First-principles data

Calculations on the (10-12) surface plane of Sr3(BO3)P (P6_3/mmc) with r2SCAN+rVV10 yield a surface energy of 1.0 J/m2.
With DFT (r2SCAN), we obtain for the (121) surface plane of Cu2InAlSe4 (I-4) (remark: may be polar) a surface energy of 0.6 J/m2.
With r2SCAN+rVV10, we obtain for the (114) surface plane of Al2TeS2 (I4_1md) (remark: perhaps lowered by a distortion) a surface energy of 0.8 J/m2.
Calculations on the (10-11) surface plane of Fe2P-type Pd2Ge with r2SCAN+rVV10 yield a surface energy of 1.7 J/m2.
Calculations on the (100) surface of Ba2ZnO3 (C2/c) with DFT (r2SCAN) yield a surface energy of 0.7 J/m2.
Calculations on the (10-11) surface plane of huntite-type yttrium gallium borate (R32) with r2SCAN+rVV10 yield a surface energy of 1.1 J/m2.
With DFT (r2SCAN), we obtain for the (0001) surface plane of Ho4S3 (R-3m) a surface energy of 1.1 J/m2.
Calculations on the (100) surface plane of Hf5ZnSnSb2 (Cmcm) with DFT (r2SCAN) yield a surface energy of 1.2 J/m2.
With DFT (r2SCAN), we obtain for the (311) surface plane of BaLaMgRuO6 (F-43m) (remark: may be polar) a surface energy of 1.3 J/m2.
With DFT (r2SCAN), we obtain for the (101) surface plane of GeSi3 (P-4m2) (remark: may be polar) a surface energy of 1.5 J/m2.
With DFT (r2SCAN), we obtain for the (010) surface of Co4Ir5 (Immm) a surface energy of 2.5 J/m2.
With r2SCAN+rVV10, we obtain for the (0001) surface plane of lead metastannate (R-3) a surface energy of 0.1 J/m2.
Calculations on the (100) surface plane of spinel magnesium indium sulfide with DFT (r2SCAN) (remark: may be polar) yield a surface energy of 0.7 J/m2.
With DFT (r2SCAN), we obtain for the (311) surface plane of full-Heusler Co2MnSn a surface energy of 1.7 J/m2.
With r2SCAN+D4, we obtain for the (0001) surface plane of Ge4As2Te7 (R-3m) a surface energy of 0.1 J/m2.
Calculations on the (112) surface of Co3Pd8 (C2/m) with DFT (r2SCAN) yield a surface energy of 1.7 J/m2.